Simulation summary

optB88-vdW//rev-vdW-DF2 run on MoOI2 adsorbed on the Mo (321) facet (remark: the same calculation in rev-vdW-DF2 missed its lab check on binding energies; a bond is so stretched that an adsorbate may be little more than its pieces; some starts fell apart, so it may be short-lived) finished: harmonic-oscillator adsorption free energy at 10 Pa, 200 °C = -5.74 eV, harmonic-oscillator adsorption free energy at 10 Pa, 300 °C = -5.44 eV, harmonic-oscillator adsorption free energy at 10 Pa, 400 °C = -5.14 eV
optB88-vdW//rev-vdW-DF2 run on SiI2 adsorbed on Si-terminated tetragonal MoSi2(112) (remark: the same calculation in rev-vdW-DF2 missed its lab check on binding energies; a pose with a barely broken bond is lower; some starts fell apart, so it may be short-lived) finished: harmonic-oscillator adsorption free energy at 10 Pa, 200 °C = -0.99 eV, harmonic-oscillator adsorption free energy at 10 Pa, 300 °C = -0.71 eV, harmonic-oscillator adsorption free energy at 10 Pa, 400 °C = -0.44 eV
rev-vdW-DF2 run on H2 adsorbed on Ru(10-15) (remark: this method missed its lab check on binding energies) finished: harmonic-oscillator adsorption free energy at 10 Pa, 200 °C = 0.30 eV, harmonic-oscillator adsorption free energy at 10 Pa, 300 °C = 0.48 eV, harmonic-oscillator adsorption free energy at 10 Pa, 400 °C = 0.67 eV
r²SCAN+rVV10//rev-vdW-DF2 run on AlCl adsorbed on Rh(111) (remark: the same calculation in rev-vdW-DF2 missed its lab check on binding energies; the slab's lower magnetic state isn't used) finished: harmonic-oscillator adsorption free energy at 10 Pa, 200 °C = -2.69 eV, harmonic-oscillator adsorption free energy at 10 Pa, 300 °C = -2.46 eV, harmonic-oscillator adsorption free energy at 10 Pa, 400 °C = -2.23 eV